Calculated properties

[GGA-PBEsol] Hg3Mg2BaO6 (C2/m, No. 12): E_f = -1.56 eV per atom